Computed values

The F-O pair (F on Cu's site and interstitial O) in Cu in #225 (3.26 Å pair in a 108-site cell, 1 host atom common to both first shells, O–Cu coordination number 6) was studied in PBEsol on rescaled r2SCAN geometries (remark: not checked against measurements; the interaction reaches far, so further shells and periodic images may matter), where its binding energy Eb (positive values indicate an attractive interaction) equals 0.035 eV.
InGaZnO4:Zr (R3m, 25% substitution on the In site, [Zr] = 3.1×10²¹ cm⁻³) (crystal with separate Ga and Zn layers, neutral dopants in a periodic supercell, undoped r2SCAN lattice parameters, without SOC) was studied in r²SCAN (remark: not checked against measurements), where its Fermi-surface band velocity as a fraction of the undoped band's, corrected for folding by the dopant superlattice equals 0.89, its spectral weight of the unfolded band at the Fermi surface equals 84 %, its relative Zr weight in the band's Fermi-surface states equals 7.1 % and its site-projected band weight at the Fermi surface (replaced atom, before doping) equals 6.0 %.